At the r²SCAN + spin-orbit coupling level, orthorhombic NbFe2B4 (space group Immm) shows a magnetic anisotropy constant of 0.55 MJ/m³ and a magnetic anisotropy energy of 0.10 meV per magnetic atom.
At the r²SCAN + spin-orbit coupling level, tetragonal Ti5Co3 (space group P4/mmm) shows a magnetic anisotropy constant of -0.099 MJ/m³ and a magnetic anisotropy energy of -0.023 meV per magnetic atom.
At the r²SCAN + spin-orbit coupling level, orthorhombic BaCoO2Cl (space group Cmcm) shows a magnetic anisotropy constant of 0.049 MJ/m³ and a magnetic anisotropy energy of 0.032 meV per magnetic atom.
At the r²SCAN + spin-orbit coupling level, LiTiTe2 (space group P-3m1) shows a magnetic anisotropy constant of 0.21 MJ/m³ and a magnetic anisotropy energy of 0.12 meV per magnetic atom.
At the r²SCAN + spin-orbit coupling level, Mg6Co2In (space group Immm) shows a magnetic anisotropy constant of 0.049 MJ/m³ and a magnetic anisotropy energy of 0.027 meV per magnetic atom.
According to r²SCAN + spin-orbit coupling, orthorhombic Sc6CoRh5 (space group Cmmm) has a magnetic anisotropy constant of 0.0060 MJ/m³ and a magnetic anisotropy energy of 0.0073 meV per magnetic atom.
According to r²SCAN + spin-orbit coupling, orthorhombic YFe2Ga (space group Pmma) has a magnetic anisotropy constant of 0.65 MJ/m³, a magnetic anisotropy energy of 0.14 meV per magnetic atom, a magnetic anisotropy field of 2.2 T, a magnetic hardness parameter of 1.24 and a bound on the energy product of 106 kJ/m³.
According to r²SCAN + spin-orbit coupling, tetragonal CrFe4Al3 (space group P4/mmm) has a magnetic anisotropy constant of 1.08 MJ/m³ and a magnetic anisotropy energy of 0.16 meV per magnetic atom.
At the r²SCAN + spin-orbit coupling level, tetragonal FeCo3Ir4 (space group I4/mmm) shows a magnetic anisotropy constant of 1.55 MJ/m³ and a magnetic anisotropy energy of 0.25 meV per magnetic atom.
According to r²SCAN + spin-orbit coupling, tetragonal vanadium(III) fluoride (space group I41/a) has a magnetic anisotropy constant of -0.0073 MJ/m³ and a magnetic anisotropy energy of -0.0032 meV per magnetic atom.
According to r²SCAN + spin-orbit coupling, tetragonal Sr2CoPtN (space group P4/mmm) has a magnetic anisotropy constant of -0.64 MJ/m³ and a magnetic anisotropy energy of -0.40 meV per magnetic atom.
According to r²SCAN + spin-orbit coupling, Mn3Pd3Au2 (space group Cmmm) has a magnetic anisotropy constant of 0.20 MJ/m³, a magnetic anisotropy energy of 0.050 meV per magnetic atom, a magnetic anisotropy field of 1.0 T, a magnetic hardness parameter of 1.05 and a bound on the energy product of 44 kJ/m³.
According to r²SCAN + spin-orbit coupling, orthorhombic Fe3IrPt4 (space group Pmma) has a magnetic anisotropy constant of 1.62 MJ/m³, a magnetic anisotropy energy of 0.38 meV per magnetic atom, a magnetic anisotropy field of 3.6 T, a magnetic hardness parameter of 1.24 and a bound on the energy product of 261 kJ/m³.
At the r²SCAN + spin-orbit coupling level, tetragonal V2PtGa (space group P4/mmm) shows a magnetic anisotropy constant of -0.77 MJ/m³ and a magnetic anisotropy energy of -0.14 meV per magnetic atom.
According to r²SCAN + spin-orbit coupling, RhPd14Pt (space group Amm2) has a magnetic anisotropy constant of 0.093 MJ/m³ and a magnetic anisotropy energy of 0.14 meV per magnetic atom.
At the r²SCAN + spin-orbit coupling level, Fe6CoAl (space group P4/mmm) shows a magnetic anisotropy constant of 0.22 MJ/m³, a magnetic anisotropy energy of 0.019 meV per magnetic atom, a magnetic anisotropy field of 0.26 T, a magnetic hardness parameter of 0.25 and a bound on the energy product of 389 kJ/m³.
At the r²SCAN + spin-orbit coupling level, orthorhombic Mn3Ni5 (space group Cmmm) shows a magnetic anisotropy constant of 0.15 MJ/m³, a magnetic anisotropy energy of 0.022 meV per magnetic atom, a magnetic anisotropy field of 0.50 T, a magnetic hardness parameter of 0.58 and a bound on the energy product of 113 kJ/m³.
According to r²SCAN + spin-orbit coupling, rhombohedral LaFe (space group R-3m) has a magnetic anisotropy constant of -0.76 MJ/m³ and a magnetic anisotropy energy of -0.23 meV per magnetic atom.
At the r²SCAN + spin-orbit coupling level, Ni3VSe2S2 (space group Cmm2) shows a magnetic anisotropy constant of 0.12 MJ/m³, a magnetic anisotropy energy of 0.037 meV per magnetic atom, a magnetic anisotropy field of 1.3 T, a magnetic hardness parameter of 1.70 and a bound on the energy product of 10 kJ/m³.
At the r²SCAN + spin-orbit coupling level, tetragonal Sc2Mg2Fe (space group I4/mmm) shows a magnetic anisotropy constant of -0.22 MJ/m³ and a magnetic anisotropy energy of -0.14 meV per magnetic atom.
At the r²SCAN + spin-orbit coupling level, tetragonal PdPt4Ag (space group P4/mmm) shows a magnetic anisotropy constant of -0.22 MJ/m³, a magnetic anisotropy energy of -0.043 meV per magnetic atom and a spin magnetisation of 0.08 T.
According to r²SCAN + spin-orbit coupling, tetragonal YMnCoC2 (space group I-4m2) has a magnetic anisotropy constant of -0.040 MJ/m³ and a magnetic anisotropy energy of -0.014 meV per magnetic atom.
According to r²SCAN + spin-orbit coupling, RbFeS2 (space group C2/c) has a magnetic anisotropy constant of 0.025 MJ/m³ and a magnetic anisotropy energy of 0.016 meV per magnetic atom.
According to r²SCAN + spin-orbit coupling, tetragonal MnZnSn4 (space group I4/mcm) has a magnetic anisotropy constant of 0.71 MJ/m³ and a magnetic anisotropy energy of 0.59 meV per magnetic atom.